Q: What does a mean-field microkinetic model on optB88-vdW//rev-vdW-DF2 (worse than guessing on published processes) give for thermal ALD of Ir on Ir(111) from IrCl3, then (CH3)3CNH2 (doses: 10 Pa for 2 s then 100 Pa for 10 s, with 5 s purges) (remark: this model missed its lab check; no growth of Ir; that may be false, as this functional puts deposition too far uphill)?
A: The net number of Ir atoms deposited per unit area per cycle at 100 °C is 0.00 atoms/nm² and the net number of Ir atoms deposited per unit area per cycle at 200 °C is 0.15 atoms/nm².